Computed values

formula & space group & functional & result \\
\hline
ReMo$_3$S$_7$Te & No. 6 & MS0 & average DOS within approximately ±0.4 eV of the Fermi level 0.281 states/eV per atom; spin polarisation near the Fermi level 8.98 %; largest local spin magnetic moment μ$_{spin}$ 0.256 μB \\
CrHfAs2 & P-3m1 & PBEsol+DMFT & largest long-lived d-shell local moment in the paramagnetic state 3.265 μB; max. d-shell μ$_{inst}$ 3.520 μB \\